Simulation summary

We ran DFT (r2SCAN) on BaPdSi3 (I4mm, tetragonal) and found that its shear elastic modulus is 47.1 GPa, its Young's modulus of elasticity is 118 GPa, its Poisson's ratio (μ) is 0.26, its ρ_calc is 5.46 g/cm³, its bulk modulus under hydrostatic loading is 80.9 GPa and its universal elastic anisotropy index is 0.22.

When Br11Np2Rb (Ibam, orthorhombic) is calculated with r²SCAN+U, the calculated electronic band gap is 0.78 eV.

When PdPt9Zn2 (P4/mmm, tetragonal) is calculated with DFT (r2SCAN), the resistivity–mean free path product along the worst axis is 11.2 ×10⁻¹⁶ Ω m².

We ran DFT (r2SCAN) on LaPd5Sn2 (Immm, orthorhombic) and found that its heat of formation is -0.62 eV per atom.

When Ba2GaPPt6 (R-3m, rhombohedral) is calculated with DFT (r2SCAN), the heat of formation is -0.86 eV per atom.

When BaC2O2N2 (barium cyanate) (R-3c, rhombohedral) is calculated with DFT (r2SCAN), the linear pressure coefficient of Eg is 9.8 meV/GPa, the calculated band gap volume deformation potential is -0.41 eV, the calculated dE_g^dir/d ln V is -0.32 eV and the bulk modulus under hydrostatic loading is 42.1 GPa.

We ran DFT (r2SCAN) on Ag3AuCa4 (Pmm2, orthorhombic) and found that its partial DOS of Ca 3d states at EF per eV and Ca atom is 0.57, its partial DOS of Ag 4d states at EF per eV and Ag atom is 0.029 and its partial DOS of Au 5d states at EF per eV and Au atom is 0.042.

We ran DFT (r2SCAN) on AuCRuSc2 (P4/mmm, tetragonal) (remark: metallic, and in good metals electrons carry most of the heat) and found that its ratio of bulk modulus to shear modulus is 2.11, its speed of sound (longitudinal) is 5.38 km/s, its sound velocity vT (shear mode) is 2.90 km/s, its mean sound speed is 3.24 km/s, its θ_Debye is 383 K and its amorphous limit of the lattice thermal conductivity is 0.98 W/(m K).

We ran DFT (r2SCAN) on Ga2OY6 (P21/c, monoclinic) and found that its Drude plasma frequency is 1.17 eV, its √⟨v_F²⟩ is 1.72 ×10⁵ m/s, its interconnect figure of merit ρλ is 69.5 ×10⁻¹⁶ Ω m², its minimum plasma energy ħω_p is 1.02 eV, its maximum plasma energy ħω_p is 1.29 eV and its ρλ product along the best axis is 57.0 ×10⁻¹⁶ Ω m².

When O6TeVZn (C2/c, monoclinic) is calculated with DFT (r2SCAN), the mh* (∥ b) is 4.0 m0, the valence-band hole effective mass at an angle of 8° to a is 12 m0 and the mh at 8° to the (001) plane normal is 14 m0.

When Ge2N2O (Imm2, orthorhombic) is calculated with DFT (r2SCAN), the unsigned quadrupole coupling constant (QCC) of O is 7.45 MHz, the highest nuclear quadrupole resonance frequency of oxygen is 2.15 MHz, the electric field gradient Vzz at N is -7.95 ×10²¹ V/m², the ηQ(N) is 0.08, the unsigned quadrupole coupling constant (QCC) of N is 3.93 MHz and the highest nuclear quadrupole resonance frequency of nitrogen is 3.02 MHz.

When La2OSeF2 (P63/m) is calculated with r²SCAN + spin-orbit coupling, the r²SCAN bandgap including SOC is 2.88 eV.

When CoNiSi4Th2 (Amm2, orthorhombic) is calculated with DFT (r2SCAN), the Th 6d electron count per atom (filled states) is 3.0, the normalized first moment of the occupied Th 6d projected density of states about EF is -3.11 eV, the Th 5f electron count per atom (filled states) is 0.6, the normalized first moment of the occupied Th 5f projected density of states about EF is -1.92 eV, the Co 3d electron count per atom (filled states) is 8.0 and the normalized first moment of the occupied Co 3d projected density of states about EF is -1.79 eV.

When Cd2Cs2Po2S (C2/m, monoclinic) is calculated with r²SCAN+rVV10 shifted to the HSE06 gap, the refractive index at 589 nm at 24° to the c axis is 2.79, the n(589 nm) at 56° from the a axis is 2.84 and the index of refraction along b at a wavelength of 589 nm is 3.13.

We ran r²SCAN+rVV10 on NiRhSb6 (C2/m, monoclinic) and found that its DOS at EF with SOC is 0.37 per eV per atom.

We ran DFT (r2SCAN) on Lu2Si2O7 (lutetium pyrosilicate) (P43212, tetragonal) and found that its electron DOS effective mass is 0.49 m0, its NC (300 K) is 8.5e+18 cm⁻³, its ΔE to next CB is 0.40 eV, its hole effective mass mh* is 6.8 m0, its mdh* is 19 m0 and its effective density of states at the valence band edge at 300 K is 2.2e+21 cm⁻³.

When Au4TiZn5 (P4/mmm, tetragonal) is calculated with DFT (r2SCAN), the shear elastic modulus is 32.6 GPa, the Young's modulus of elasticity is 90.4 GPa, the Poisson's ratio (μ) is 0.38, the ρ_calc is 12.4 g/cm³, the bulk modulus under hydrostatic loading is 131 GPa and the universal elastic anisotropy index is 3.0.

We ran r²SCAN+rVV10 on I4NaRbTl2 (P2/m, monoclinic) and found that its energy separation ΔE to the next valence band is 0.43 eV.

We ran DFT (r2SCAN) on AgFe2S3 (P21/c, monoclinic) and found that its antiferromagnetic ordering temperature is 1070 K, its T_ord (mean field) is 1590 K, its Weiss constant θ is -976 K, its width of the magnon spectrum is 252 meV, its speed of the fastest magnons is 73 km/s and its lowest magnon propagation speed is 53 km/s.

We ran DFT (r2SCAN) on the 119Sn Mössbauer resonance in Ir2LaNiSc2Sn3 (Amm2, orthorhombic) and found that its ⟨δ⟩ relative to CaSnO3 or SnO2 is 1.73 mm/s.

When Ca2F8InNa (Pmmm, orthorhombic) is calculated with DFT (r2SCAN), the energy above the hull (EAH) is 30 meV per atom, the cohesive energy (E_coh) is 4.77 eV per atom and the ρ_calc is 3.94 g/cm³.

We ran DFT (r2SCAN) on AgAuLaY (Amm2, orthorhombic) and found that its electric field gradient Vzz at Ag is 10.6 ×10²¹ V/m² and its ηQ(Ag) is 0.72.

When Zn2SnSe4 (I-42m) is calculated with r²SCAN+rVV10, the energy separation ΔE to the next valence band is 0.00 eV.

When AsHf4P3 (R-3m, rhombohedral) is calculated with DFT (r2SCAN), the distance between the nearest hafnium and phosphorus atoms is 2.57 Å and the distance between the nearest hafnium and arsenic atoms is 2.74 Å.

We ran r²SCAN+U on CoO2 (cobalt dioxide) (Pnma, orthorhombic) and found that its energy above the hull (EAH) is 180 meV per atom and its ρ_calc is 5.26 g/cm³.

We ran r²SCAN+rVV10 on Sr2AlGeAs (P21/m) and found that its heat of formation is -0.84 eV per atom.

We ran DFT (r2SCAN) on YGa6Al (P4/mmm) and found that its interband part of Im ε(ω) at a photon energy of 3 eV is 12 and its interband part of Im ε(ω) at a photon energy of 5 eV is 4.2.

When C16H13BrN2O4S (P-1, triclinic) is calculated with r²SCAN+rVV10, the calculated smallest valence-to-conduction band separation at the same k-point is 2.27 eV.

We ran DFT (r2SCAN) on Ga2Sr3Zn9 (Immm, orthorhombic) and found that its resistivity–mean free path product along the worst axis is 23.1 ×10⁻¹⁶ Ω m².

When Fe3P4Pt (Pm, monoclinic) is calculated with DFT (r2SCAN), the calculated electronic band gap is 0.00 eV.

When Mo6O11 (P-1, triclinic) is calculated with r²SCAN+U, the net magnetic moment μ is 0.00 μB per atom.

We ran hybrid DFT (HSE06) on C6H6N2O5 (P-1, triclinic) and found that its calculated smallest valence-to-conduction band separation at the same k-point is 3.87 eV and its calculated SOC-corrected band gap is 3.85 eV.